First-principles data

La2ScInO6 [No. 14]; DFT-PBE; shortest distance from La to its first shell of neighbours: 2.383 Å; longest distance from La to its first shell of neighbours: 3.029 Å
In2GaAl3As6 [No. 8]; DFT-PBE; calculated smallest direct gap: 0.498 eV
AlB2N2P [No. 44], -3.6% (001) biaxial strain, out-of-plane dimension fixed; DFT-PBEsol; mean distance to the nearest neighbour: 1.574 Å; shortest distance from Al to its first shell of neighbours: 1.845 Å; longest distance from Al to its first shell of neighbours: 1.845 Å
CoNiSi [F-43m]; vdW-DF-cx; calculated band gap: 0.00 eV